First-principles data

Q: What does HSE06 on r²SCAN geometries give for an O atom (bonded to 4 In; 3.86 Å from the defect) at interstitial H (charge -1; as a hydroxyl; nearest metals Zn at 2.4 Å, In at 2.6 Å, In at 2.7 Å, Zn at 2.8 Å and In at 2.9 Å) in a-InZnO (In:Zn = 2:1) (remark: such values missed their lab check; a learned potential made the glass; it may ionize in a larger cell; metals trap two of the electrons, and in HSE06 such forms are almost never as stable as charge +1; includes a lasting rearrangement of the glass)?
A: The quadrupole coupling C_Q of ¹⁷O is -3.11 MHz.

Task: estimate the HSE06 on r²SCAN geometries result for an O atom (bonded to 4 Zn; 3.78 Å from the defect) at an O vacancy holding one H (charge +1; as H on metal; the missing O was bonded to 2 Ga and 1 Zn; nearest metals Ga at 1.8 Å, Zn at 2.2 Å, Ga at 2.9 Å, Zn at 3.1 Å and Zn at 3.2 Å) in amorphous In-Ga-Zn oxide (In:Ga:Zn = 1:1:2) (remark: such values missed their lab check; a learned potential made the glass; includes a lasting rearrangement of the glass).
Answer: quadrupole coupling C_Q of ¹⁷O -2.49 MHz

Task: estimate the r2SCAN result for an O atom (bonded to 2 Ga and 1 Zn; 3.88 Å from the defect) at an O vacancy with one H 2.4 Å away (charge -1; as H on metal; the missing O was bonded to 3 Ga; the metals nearest to the vacant site are Ga at 1.5 Å, Ga at 1.7 Å, Ga at 2.1 Å, Ga at 3.1 Å and Zn at 3.4 Å) in a-GaZnO (Ga:Zn = 5:1) (remark: such values missed their lab check; a learned potential made the glass; metals trap two of the electrons).
Answer: quadrupole coupling C_Q of ¹⁷O 5.82 MHz and field-gradient asymmetry η 0.26

Task: estimate the r2SCAN result for an O atom (bonded to 4 In at 2.10 to 2.29 Å) in a-In–Ga–Zn–O with cation ratio In:Ga:Zn = 10:1:1 (defect-free, quenched sample 7) (remark: such values missed their lab check; a learned potential made the glass).
Answer: quadrupole coupling C_Q of ¹⁷O 1.62 MHz and field-gradient asymmetry η 0.79

Q: What does HSE06 on r²SCAN geometries give for an O atom (bonded to 3 In at 2.05 to 2.14 Å) in a-In–Ga–Zn–O with cation ratio In:Ga:Zn = 4:1:1 (defect-free, quenched sample 7) (remark: such values missed their lab check; a learned potential made the glass; the sign means little, as η is near 1)?
A: The quadrupole coupling C_Q of ¹⁷O is 4.98 MHz.

Task: estimate the HSE06 on r²SCAN geometries result for an O atom (bonded to 1 In, 1 Ga and 1 Zn at 1.86 to 2.11 Å) in a-In–Ga–Zn–O with cation ratio In:Ga:Zn = 3:2:1 (defect-free, quenched sample 3) (remark: such values missed their lab check; a learned potential made the glass).
Answer: quadrupole coupling C_Q of ¹⁷O 6.94 MHz

Task: estimate the r2SCAN result for an O atom (bonded to 1 In, 1 Ga and 1 Zn at 1.84 to 2.20 Å) (the higher in coupling of 2 such) in amorphous InGaZnO4 (cooled at 3 K/ps) (defect-free, quenched sample 6) (remark: such values missed their lab check; a learned potential made the glass).
Answer: quadrupole coupling C_Q of ¹⁷O 5.33 MHz and field-gradient asymmetry η 0.22

Task: estimate the HSE06 on r²SCAN geometries result for an O atom (of a hydroxyl; neighbours In at 2.24 Å (which has 5 O), In at 2.33 Å (6 O), In at 2.34 Å (6 O); H at 0.971 Å; 0.97 Å from the defect) at interstitial H (charge -1; as a hydroxyl; nearest metals In at 2.5 Å, In at 2.6 Å, In at 2.6 Å, In at 2.7 Å and In at 3.0 Å) in amorphous In2O3 (remark: such values missed their lab check; a learned potential made the glass; it may ionize in a larger cell; metals trap two of the electrons, and in HSE06 such forms are almost never as stable as charge +1; includes a lasting rearrangement of the glass).
Answer: quadrupole coupling C_Q of ¹⁷O -5.24 MHz and field-gradient asymmetry η 0.32